First-principles data

| Compound | Symmetry | System | Method | Remark | Result |
|---|---|---|---|---|---|
| trigonal Cd₂SSe | P3m1, no. 156 | at 0.5 GPa | PBEsol | without LO-TO splitting | top zone-centre optical mode 267 cm⁻¹ |
| Sn2SSe3 | P-3m1 | +1% uniaxial strain along [1-100] | MACE-MPA-0+D3(BJ) (machine-learned potential) | - | V/N 25.0 Å3/atom |